{"compound": "NaSm3SiS7", "space_group": "P63", "system": "(10-10) surface, ending in S over S and Sm, from the bulk band edges", "method": "HSE06", "remark": "4f levels left out", "ionization energy [eV]": 6.50}
{"compound": "Mg2OS", "space_group": "Pmmn", "system": "(010) surface, ending in Mg2OS over Mg2OS, from the bulk band edges", "method": "r2SCAN", "ionization energy [eV]": 4.93}
{"compound": "YScO3", "space_group": "Ibca", "system": "(111) facet, O termination above 2 O, from the bulk band edges", "method": "r2SCAN", "ionization energy [eV]": 6.25}
{"compound": "ScF3", "space_group": "P6/mmm", "system": "(10-10) surface, ending in half a plane of ScF over 2 F, from the bulk band edges", "method": "HSE06", "ionization energy [eV]": 12.00}
{"compound": "clinocervantite (SbO2)", "system": "(100) facet, half a layer of Sb termination above O, from the bulk band edges", "method": "r2SCAN", "ionization energy [eV]": 6.12}
{"compound": "2H-NbS2", "space_group": "P63/mmc", "system": "(0001) surface, ending in S over Nb, from the bulk band edges", "method": "HSE06", "ionization energy [eV]": 6.50}
{"compound": "RhVO4", "space_group": "Cmcm", "system": "(112) facet, 2 O termination above O, from the bulk band edges", "method": "r2SCAN", "ionization energy [eV]": 6.49}
{"compound": "TiGeO4", "space_group": "I-4m2", "system": "(112) facet, 2 O termination above TiGe, from the bulk band edges", "method": "HSE06", "ionization energy [eV]": 9.24}
{"compound": "SrTi(PO4)2", "space_group": "C2/c", "system": "(100) facet, half a layer of Sr termination above O, from the bulk band edges", "method": "r2SCAN", "ionization energy [eV]": 4.88}
{"compound": "SrMn(SeO4)2", "space_group": "R-3", "system": "(2-1-112) surface, ending in 2 O (out of SrMn(SeO4)2) over SrMnSe2O6 (out of SrMn(SeO4)2) and SrMn(SeO4)2, from the bulk band edges", "method": "r2SCAN+U", "ionization energy [eV]": 7.07}
{"compound": "C24H22Na2O12P4", "space_group": "P-1", "system": "(110) facet, H (out of H3C2PO) termination above 2 O, HO, half a layer of H, half a layer of H, HC, P, H2C2PO (out of H3C2PO) and C, from the bulk band edges", "method": "r2SCAN+rVV10", "ionization energy [eV]": 7.05}
{"compound": "K2InCl5·H2O", "space_group": "Pnma", "system": "(100) facet, Cl termination above O, from the bulk band edges", "method": "r2SCAN", "ionization energy [eV]": 7.92}